{"formula": "Ir1 La1 P1", "sg": "No. 198", "xc": "PBEsol", "ρ [g/cc]": 9.81, "density of states at the Fermi level [per eV per atom]": 0.47}
{"formula": "NaZrTcH6", "sg": "F-43m", "xc": "r2SCAN", "ρ [g/cc]": 4.75, "energy relative to competing phases [meV atom⁻¹]": -22, "cohesive energy (E_coh) [eV atom⁻¹]": 3.39}
{"formula": "Ni1 P8", "sg": "No. 82", "xc": "r2SCAN", "ρ [g/cc]": 3.24, "cohesive energy (E_coh) [eV atom⁻¹]": 3.58, "density of states at the Fermi level [per eV per atom]": 0.04}
{"formula": "AlO(OH) (aluminium oxyhydroxide)", "sg": "No. 31", "xc": "r2SCAN+rVV10", "ρ [g/cc]": 3.56, "energy relative to competing phases [meV atom⁻¹]": 22, "cohesive energy (E_coh) [eV atom⁻¹]": 5.47, "expt.": "density = 3.533 g/cm³ (δ)"}
{"formula": "B1 F6 La1", "sg": "No. 4", "xc": "r2SCAN+rVV10", "ρ [g/cc]": 4.27, "cohesive energy (E_coh) [eV atom⁻¹]": 5.73}
{"formula": "Cs1 Cu1 O2", "sg": "No. 71", "xc": "r2SCAN+rVV10", "ρ [g/cc]": 4.44, "energy relative to competing phases [meV atom⁻¹]": -51, "cohesive energy (E_coh) [eV atom⁻¹]": 3.82}
{"formula": "perovskite holmium scandate", "xc": "r2SCAN", "ρ [g/cc]": 7.08, "energy relative to competing phases [meV atom⁻¹]": 21}
{"formula": "C1 N2 Ti3", "sg": "No. 194", "xc": "r2SCAN", "ρ [g/cc]": 5.25, "energy relative to competing phases [meV atom⁻¹]": 46, "cohesive energy (E_coh) [eV atom⁻¹]": 6.82, "density of states at the Fermi level [per eV per atom]": 0.20}
{"formula": "Ca6GeN2Se", "sg": "Cmmm", "xc": "r2SCAN", "ρ [g/cc]": 3.22, "energy relative to competing phases [meV atom⁻¹]": -41, "cohesive energy (E_coh) [eV atom⁻¹]": 4.07}
{"formula": "KCuZrS3", "sg": "Cmcm", "xc": "PBE", "ρ [g/cc]": 3.63, "energy relative to competing phases [meV atom⁻¹]": -95, "cohesive energy (E_coh) [eV atom⁻¹]": 4.59}
{"formula": "As2 Cd2 Pb1", "sg": "No. 164", "xc": "r2SCAN", "ρ [g/cc]": 7.60, "energy relative to competing phases [meV atom⁻¹]": -17, "cohesive energy (E_coh) [eV atom⁻¹]": 2.32}
{"formula": "Sr5(PO4)3Cl (strontium chlorophosphate)", "sg": "No. 176", "xc": "r2SCAN+rVV10", "ρ [g/cc]": 4.19, "energy relative to competing phases [meV atom⁻¹]": -13, "cohesive energy (E_coh) [eV atom⁻¹]": 5.88}
{"formula": "Li5 P1", "sg": "No. 191", "xc": "r2SCAN", "ρ [g/cc]": 1.28, "energy relative to competing phases [meV atom⁻¹]": 86, "cohesive energy (E_coh) [eV atom⁻¹]": 2.32, "density of states at the Fermi level [per eV per atom]": 0.07}
{"formula": "TiNI (titanium nitride iodide)", "sg": "No. 137", "xc": "r2SCAN+D4", "ρ [g/cc]": 4.94}
{"formula": "Rb2GeSe3", "sg": "C2/m", "xc": "r2SCAN", "ρ [g/cc]": 3.81, "energy relative to competing phases [meV atom⁻¹]": -24, "cohesive energy (E_coh) [eV atom⁻¹]": 3.19}
{"formula": "ordered Zr0.5Ti1.5As", "sg": "No. 139", "xc": "PBEsol", "ρ [g/cc]": 6.50, "density of states at the Fermi level [per eV per atom]": 0.59}
{"formula": "LiCdPS3", "sg": "Cc", "xc": "r2SCAN", "ρ [g/cc]": 3.23, "energy relative to competing phases [meV atom⁻¹]": 101, "cohesive energy (E_coh) [eV atom⁻¹]": 3.21}
{"formula": "Li5 Pb6", "sg": "No. 71", "xc": "PBE", "ρ [g/cc]": 8.05, "energy relative to competing phases [meV atom⁻¹]": 28, "cohesive energy (E_coh) [eV atom⁻¹]": 2.56, "density of states at the Fermi level [per eV per atom]": 0.37}
{"formula": "Sc4Se4S", "sg": "I4/m", "xc": "r2SCAN", "ρ [g/cc]": 4.52, "energy relative to competing phases [meV atom⁻¹]": 25, "cohesive energy (E_coh) [eV atom⁻¹]": 5.22, "density of states at the Fermi level [per eV per atom]": 0.46}
{"formula": "Bi1 Li1 Pt1", "sg": "No. 216", "xc": "r2SCAN+rVV10", "ρ [g/cc]": 10.91, "energy relative to competing phases [meV atom⁻¹]": 40, "cohesive energy (E_coh) [eV atom⁻¹]": 3.86, "density of states at the Fermi level [per eV per atom]": 0.45}
{"formula": "La2 Sb3 Yb2", "sg": "No. 139", "xc": "r2SCAN", "ρ [g/cc]": 7.16, "energy relative to competing phases [meV atom⁻¹]": -3, "cohesive energy (E_coh) [eV atom⁻¹]": 4.11, "density of states at the Fermi level [per eV per atom]": 0.84}
{"formula": "AgScS2", "sg": "I41md", "xc": "r2SCAN", "ρ [g/cc]": 4.58, "energy relative to competing phases [meV atom⁻¹]": 47, "cohesive energy (E_coh) [eV atom⁻¹]": 4.58}
{"formula": "Ga1 Nb2 Sb3", "sg": "No. 115", "xc": "PBEsol", "ρ [g/cc]": 8.62, "density of states at the Fermi level [per eV per atom]": 0.28}
{"formula": "La1 Ni1 Sb1", "sg": "No. 194", "xc": "r2SCAN", "ρ [g/cc]": 7.42, "energy relative to competing phases [meV atom⁻¹]": 55, "cohesive energy (E_coh) [eV atom⁻¹]": 4.68, "density of states at the Fermi level [per eV per atom]": 0.34}